Crystal  Space group  System  Functional  Remark  Result
NaLiZrSe$_{3}$  No. 12  +1.6% biaxial strain in the (001) plane, other dimensions held  DFT (PBEsol)  -  calculated E$_{g}$ (direct) 1.327 eV
Mg4Ga2AsPN8  Pm  -  DFT (PBEsol)  -  enthalpy of formation -0.72 eV/atom
Sb$_{3}$As  No. 166  -  r2SCAN meta-GGA  without LO-TO splitting  maximum zone-center phonon frequency (no LO-TO splitting) 191 1/cm
Ga$_{5}$Sb$_{3}$Te$_{3}$  No. 25  -  r2SCAN meta-GGA  -  cell volume per atom 30.6 A^3/atom
HfZrTa4  F-43m  -  r2SCAN meta-GGA  -  cell volume per atom 20.0 A^3/atom
rubidium hexafluorotantalate  No. 225  +1% uniaxial strain along [111]  vdW-DF-C09  -  total energy per atom referenced to zero strain -0.042 meV per atom; uniaxial stress σ (positive in tension) -0.021 GPa
ZrTiHfN$_{3}$  No. 44  -  MACE-MPA-0 (machine-learned potential)  -  lowest Γ-point phonon frequency excluding acoustic modes (imaginary reported as negative) 110.6 1/cm
ScTiB$_{4}$  No. 191  -  r2SCAN meta-GGA  -  ρ$_{0}$ × λ (∥ c) 12.33 10⁻¹⁶ Ω m²
ordered ScSb$_{0.5}$P$_{0.5}$  No. 194  -  r2SCAN meta-GGA  -  DOS near E$_{F}$ (about ±0.2 eV) 0.251 states/eV per atom
SrAu$_{2}$AgGe  No. 44  -  DFT (PBEsol)  without LO-TO splitting  maximum zone-center phonon frequency (no LO-TO splitting) 208 1/cm
Ca$_{2}$AgZn  No. 123  -  DFT (PBEsol)  -  B$_{0}$ 40 GPa
PTaO$_{4}$  No. 38  -  TASK  doubtful  direction-averaged hole mass m$_{h}$ (harmonic mean) 1.681 m₀